DFT-HSE06 gives K3TiS4 (space group Pmm2) a theoretical band gap of 1.77 eV.
DFT-r2SCAN predicts that SrLaMgOsO6 (space group R3) has a largest atomic moment of 1.33 μB, a magnetisation of 0.00 T and a lead of parallel spins over the best other order of -40 meV per magnetic atom.
r2SCAN+rVV10 predicts that MgBe(BH₄)₄ (space group No. 81) has a volume of 7.1 Å³/atom.
r2SCAN+rVV10 predicts that Cs₂BiIO₆ (space group No. 225) has a theoretical least direct gap of 1.67 eV.
PBEsol+U+V gives CoP₂O₆ (space group No. 5) a d share of the valence-band top by PBEsol+U+V of 7 %, a mean U by linear response of 8.52 eV and a mean V to the ligands by linear response of 1.59 eV.
DFT-PBE gives zircon-type YPO₄ a density of 4.14 g/cm³, an energy above competing phases of -154 meV/atom and a cohesive energy of 6.38 eV/atom. When it is measured, the density is 4.307 g/cm³ (xenotime (zircon type), 299 K, X-ray density, X-ray diffraction).
DFT-r2SCAN gives WRe₂Ni₂Os (space group No. 11) a bulk modulus of 333 GPa.
r2SCANh predicts that LiNbO3-type ZnSnO₃ has a magnetic moment of 0.00 μB/atom.